Computed values

| Crystal | Space group | Method | Result |
|---|---|---|---|
| hexagonal AuFr$_{3}$Po | #176 | r²SCAN+rVV10 | unscreened free-carrier plasma energy ħω_p 2.18 eV; minimum unscreened plasma energy over polarizations 0.64 eV; lowest plasmon energy 1.66 eV; transparency window width above the plasmon energy 0.44 eV; solar absorptance of an opaque sample 74 %; luminous transmittance of a 10 nm thick film 79 % |
| monoclinic C$_{24}$H$_{8}$O$_{6}$ | #14 | r²SCAN+rVV10 | energy above the convex hull 198 meV/atom; cohesive energy (E$_{coh}$) 6.06 eV atom⁻¹; mass density 1.78 g/cm³ |